Calculated properties

Crystal & Symmetry & Case & Functional & Remark & Result & measured \\
\hline
SrPbO₂ & P2₁/m & - & r²SCAN+rVV10 & - & exfoliation energy per unit area 22.2 meV/Å^2 & - \\
ZrCu2P2 & P-3m1 & - & DFT (r2SCAN) & - & elongation of the equilibrium crystal shape 1; flatness of the equilibrium crystal shape 1.14; percentage area of the main crystallographic form in the equilibrium habit 81 %; average surface energy γ_avg of the Wulff particle 0.745 J/m²; formation energy of a 5 nm nanoparticle -0.673 eV per atom; degree of sphericity of the equilibrium crystal habit 0.84 & - \\
LiPt & P-6m2 & - & DFT (r2SCAN) & - & bulk modulus K 126 GPa & - \\
ScGeSe₃ & R3̄ & - & DD-RSH-CAM with spin-orbit coupling & - & theoretical band gap 2.06 eV & - \\
Bi₂WO₆ & C2/m & - & DFT (r2SCAN) & - & density 9.30 g/cm3; ΔE vs. competing phases 20 meV/atom; cohesive energy (E_coh) 5.09 eV per atom & Bi2WO6 (Pca21): density = 9.5 g/cm³ \\
Cu₃AsS₄ & I4̄2m & - & r²SCAN+rVV10 & - & density 4.57 g/cm3; cohesive energy (E_coh) 3.76 eV per atom; DOS at the Fermi level 0.03 per eV per atom & density = 4.478 g/cm³ (lusonite, 298 K, mineral, pycnometric) \\
Sr2LuNbO6 & P21/c & - & hybrid DFT (HSE06) & - & ΔEf -3.21 eV per atom & - \\
TiTaC (0001) surface & P3m1 & - & DFT (r2SCAN) & - & specific surface energy 2.27 J/m² & - \\
Ba₃PdCd₃ & Imm2 & - & DFT-PBEsol & - & shear modulus μ 10 GPa; modulus of elasticity in tension 27 GPa & - \\
BaV13O18 & P1 & - & r²SCAN+U & the magnetic order is undecided & magnetic moment per atom 0.09 μB/atom & - \\
LiGd2RuO6 & P21/c & - & DFT (r2SCAN) & - & volume 11.5 Å³ per atom & - \\
Zn7FeTa16N32 & P1 & (100) surface & DFT (r2SCAN) & - & specific surface energy 1.46 J/m² & - \\